DFT results

Q: What does GGA-PBE give for rhombohedral Si7C3 (space group No. 160) (+1.5% biaxial strain in the (0001) plane, other dimensions held)?
A: The density of states within about 0.2 eV of the Fermi level is 0.192 states/eV per atom and the mean in-plane stress, positive in tension is 3.240 GPa.

Q: What does GGA-PBEsol give for cubic silver (space group No. 225) (+2% uniaxial strain along [001], other dimensions held)?
A: The density of states within about 0.2 eV of the Fermi level is 0.266 states/eV per atom, the mean Fermi velocity is 14.12 10⁵ m/s, the energy relative to the unstrained cell is 2.205 meV/atom and the uniaxial stress, positive in tension is 2.564 GPa.

Task: estimate the DFT-LDA result for trigonal PbGeSi6 (space group No. 156).
Answer: density of states within about 0.2 eV of the Fermi level 0.162 states/eV per atom

Task: estimate the GGA-PBEsol result for β′-AgZn (+1.5% shear strain between [001] and [110]).
Answer: density of states within about 0.2 eV of the Fermi level 0.239 states/eV per atom, mean Fermi velocity 14.19 10⁵ m/s, energy relative to the unstrained cell 0.381 meV/atom and shear stress 0.768 GPa

Task: estimate the LAK result for orthorhombic sodium antimonide (space group No. 25) (at 2 GPa) (remark: doubtful).
Answer: density of states within about 0.2 eV of the Fermi level 0.180 states/eV per atom and mean Fermi velocity 7.726 10⁵ m/s

Task: estimate the rev-vdW-DF2 result for monoclinic tantalum lead sulfide Ta2PbS6 (space group No. 12).
Answer: density of states within about 0.2 eV of the Fermi level 0.256 states/eV per atom

Q: What does optB88-vdW give for trigonal PtSeTe (space group No. 156) (-2.4% biaxial strain in the (10-10) plane)?
A: The density of states within about 0.2 eV of the Fermi level is 0.351 states/eV per atom, the energy relative to the unstrained cell is 7.917 meV/atom and the mean in-plane stress, positive in tension is -2.290 GPa.

Q: What does GGA-PBEsol give for Bi2RuAlO6 (space group R3) (on the lattice of Bi2RuScO6)?
A: The density of states within about 0.2 eV of the Fermi level is 0.488 states/eV per atom, the spin polarisation near the Fermi level is -95.74 % and the largest spin moment on one atom is 0.742 μB.

Q: What does r2SCAN+rVV10 give for rhombohedral SnGeSb2Se5 (space group No. 160) (remark: doubtful)?
A: The density of states within about 0.2 eV of the Fermi level is 0.084 states/eV per atom.

Q: What does GGA-PBEsol give for a 2D slab of WNI?
A: The density of states within about 0.2 eV of the Fermi level is 0.527 states/eV per atom.

Task: estimate the GGA-PBE result for trigonal calcium gallium aluminum arsenide CaGaAl2As (space group No. 156) (-3% uniaxial strain along [0001]).
Answer: density of states within about 0.2 eV of the Fermi level 0.240 states/eV per atom, energy relative to the unstrained cell 4.640 meV/atom and uniaxial stress, positive in tension -2.089 GPa

Task: estimate the GGA-PBEsol result for orthorhombic ordered Na0.5Li0.5AuGe (space group No. 44).
Answer: density of states within about 0.2 eV of the Fermi level 0.261 states/eV per atom

Q: What does GGA-PBEsol give for TaNiAl2 (space group I4/mmm)?
A: The density of states within about 0.2 eV of the Fermi level is 0.707 states/eV per atom and the mean Fermi velocity is 3.229 10⁵ m/s.

Q: What does WC give for Ni5Ga3 (space group Cmmm) (+2% uniaxial strain along [100])?
A: The density of states within about 0.2 eV of the Fermi level is 0.471 states/eV per atom, the energy relative to the unstrained cell is 0.945 meV/atom and the uniaxial stress, positive in tension is 2.001 GPa.

Q: What does GGA-PBE give for a sheet of Nb3Se4S2?
A: The density of states within about 0.2 eV of the Fermi level is 0.604 states/eV per atom.

Task: estimate the WC+SOC result for orthorhombic nickel monosilicide (space group No. 59).
Answer: density of states within about 0.2 eV of the Fermi level 0.276 states/eV per atom and mean Fermi velocity 5.868 10⁵ m/s

Task: estimate the optB88-vdW result for monoclinic Ni-Cu-Sn compound Ni3Cu3Sn2 (space group No. 6) (+3% biaxial strain in the (001) plane, other dimensions held).
Answer: density of states within about 0.2 eV of the Fermi level 0.562 states/eV per atom

Task: estimate the AM05 result for CsCl-type MgPd.
Answer: density of states within about 0.2 eV of the Fermi level 0.412 states/eV per atom

Q: What does GGA-PBE give for PdPtSi (space group P-62m)?
A: The density of states within about 0.2 eV of the Fermi level is 0.181 states/eV per atom.

Q: What does GGA-PBE give for orthorhombic titanium tantalum niobium nitride TiTaNbN3 (space group No. 44) (+1.2% biaxial strain in the (010) plane)?
A: The density of states within about 0.2 eV of the Fermi level is 0.379 states/eV per atom.

Q: What does r2SCAN+D3(BJ) give for orthorhombic ordered Sn0.5Ge0.25Si0.25 (space group No. 25) (remark: doubtful)?
A: The density of states within about 0.2 eV of the Fermi level is 0.032 states/eV per atom.

Task: estimate the r²SCAN result for rhombohedral titanium vanadium oxide TiVO3 (space group No. 161) (on the lattice of TiAlO3).
Answer: density of states within about 0.2 eV of the Fermi level 0.546 states/eV per atom, spin polarisation near the Fermi level 40.21 % and largest spin moment on one atom 1.225 μB

Q: What does GGA-PBE give for tetragonal tungsten chromium oxide WCrO6 (space group No. 123)?
A: The density of states within about 0.2 eV of the Fermi level is 0.413 states/eV per atom.

Task: estimate the DFT-LDA result for AlB2-type niobium diboride (-2% uniaxial strain along [0001]).
Answer: density of states within about 0.2 eV of the Fermi level 0.318 states/eV per atom and mean Fermi velocity 8.435 10⁵ m/s

Q: What does SCAN give for rock-salt yttrium monoselenide (space group No. 225) (at 1 GPa)?
A: The density of states within about 0.2 eV of the Fermi level is 0.485 states/eV per atom and the mean Fermi velocity is 8.697 10⁵ m/s.

Q: What does DFT-LDA give for tetragonal Tl2SbBi (space group No. 123) (-2% uniaxial strain along [001])?
A: The density of states within about 0.2 eV of the Fermi level is 0.473 states/eV per atom, the mean Fermi velocity is 6.636 10⁵ m/s, the energy relative to the unstrained cell is 0.815 meV/atom and the uniaxial stress, positive in tension is -0.749 GPa.

Task: estimate the DFT-LDA result for orthorhombic ordered Zr0.5Ti0.5Ge (space group No. 38) (+1% biaxial strain in the (001) plane).
Answer: density of states within about 0.2 eV of the Fermi level 0.449 states/eV per atom, energy relative to the unstrained cell 2.440 meV/atom and mean in-plane stress, positive in tension 2.327 GPa

Task: estimate the GGA-PBEsol result for tetragonal Nb-Co-Mo compound NbCo2Mo (space group No. 99) (on the lattice of NbW2Mo).
Answer: density of states within about 0.2 eV of the Fermi level 1.146 states/eV per atom, mean Fermi velocity 2.292 10⁵ m/s, spin polarisation near the Fermi level -18.78 %, largest spin moment on one atom 0.784 μB, Drude plasma energy (mean over directions) 3.745 eV and Drude plasma energy (in the basal plane) 4.011 eV

Q: What does GGA-PBE give for rhombohedral VGe2Sb (space group No. 160) (+1.6% biaxial strain in the (0001) plane)?
A: The density of states within about 0.2 eV of the Fermi level is 0.766 states/eV per atom and the mean Fermi velocity is 2.428 10⁵ m/s.

Q: What does GGA-PBE give for orthorhombic GaAlNP (space group No. 25) (-0.5% biaxial strain in the (010) plane) (remark: doubtful)?
A: The density of states within about 0.2 eV of the Fermi level is 0.037 states/eV per atom.

Task: estimate the GGA-PBE result for orthorhombic V2CSi (space group No. 59) (at 3 GPa).
Answer: density of states within about 0.2 eV of the Fermi level 0.771 states/eV per atom

Task: estimate the GGA-PBEsol result for rhombohedral VTiCN (space group No. 160).
Answer: density of states within about 0.2 eV of the Fermi level 0.409 states/eV per atom and mean Fermi velocity 4.399 10⁵ m/s